Simulation summary

We ran r²SCAN+rVV10 on Sr3Pd2Sb4 (space group C2/m) and found that its electrons per atom (filled shells, Pd 4d) is 9.5, its band centre from the Fermi level (filled shells, Pd 4d) is -3.12 eV, its electrons per atom (filled shells, Sb 5s) is 1.7, its band centre from the Fermi level (filled shells, Sb 5s) is -9.55 eV, its electrons per atom (filled shells, Sb 5p) is 4.0 and its band centre from the Fermi level (filled shells, Sb 5p) is -2.88 eV.
We ran r²SCAN+rVV10 on Cl1 H6 N2 Zn1 (space group C2/c, No. 15) and found that its electrons per atom (filled shells, Cl 3p) is 5.7 and its band centre from the Fermi level (filled shells, Cl 3p) is -1.68 eV.
We ran r2SCAN on Bi1 S4 Y6 (space group Cmcm, No. 63) and found that its electrons per atom (filled shells, Y 4d) is 2.2, its electrons per atom (filled shells, Bi 6s) is 1.6, its band centre from the Fermi level (filled shells, Bi 6s) is -11.57 eV, its electrons per atom (filled shells, Bi 6p) is 3.8, its band centre from the Fermi level (filled shells, Bi 6p) is -3.15 eV and its electrons per atom (filled shells, S 3p) is 4.6.
We ran r2SCAN on Sc2MgIr4Ga (space group P4/mmm) and found that its electrons per atom (filled shells, Sc 3d) is 1.9, its band centre from the Fermi level (filled shells, Sc 3d) is -2.70 eV, its electrons per atom (filled shells, Ir 5d) is 8.2, its band centre from the Fermi level (filled shells, Ir 5d) is -2.51 eV, its electrons per atom (filled shells, Ga 4s) is 1.2 and its band centre from the Fermi level (filled shells, Ga 4s) is -7.30 eV.
We ran r2SCAN on NaZnP (space group P4/nmm) and found that its electrons per atom (filled shells, Zn 3d) is 10, its band centre from the valence band top (filled shells, Zn 3d) is -7.35 eV, its electrons per atom (filled shells, P 3p) is 4.7 and its band centre from the valence band top (filled shells, P 3p) is -2.58 eV.
When Ga1 Ni1 Tb1 (space group Pnma, No. 62) is calculated with r2SCAN, the electrons per atom (filled shells, Tb 5d) is 2.2, the band centre from the Fermi level (filled shells, Tb 5d) is -2.44 eV, the electrons per atom (filled shells, Ni 3d) is 8.8, the band centre from the Fermi level (filled shells, Ni 3d) is -1.87 eV, the electrons per atom (filled shells, Ga 4s) is 1.2 and the band centre from the Fermi level (filled shells, Ga 4s) is -6.68 eV.
When Cu1 Hf3 Ni2 Zn3 (space group P-62m, No. 189) is calculated with r2SCAN, the electrons per atom (filled shells, Hf 5d) is 3.4, the band centre from the Fermi level (filled shells, Hf 5d) is -2.38 eV, the electrons per atom (filled shells, Ni 3d) is 8.8, the band centre from the Fermi level (filled shells, Ni 3d) is -2.41 eV, the electrons per atom (filled shells, Cu 3d) is 9.7 and the band centre from the Fermi level (filled shells, Cu 3d) is -3.46 eV.
We ran r2SCAN on B1 Mn2 W1 (space group Cmcm, No. 63) and found that its electrons per atom (filled shells, W 5d) is 5.0, its band centre from the Fermi level (filled shells, W 5d) is -3.08 eV, its electrons per atom (filled shells, Mn 3d) is 5.8, its band centre from the Fermi level (filled shells, Mn 3d) is -2.26 eV, its electrons per atom (filled shells, B 2p) is 2.8 and its band centre from the Fermi level (filled shells, B 2p) is -4.17 eV.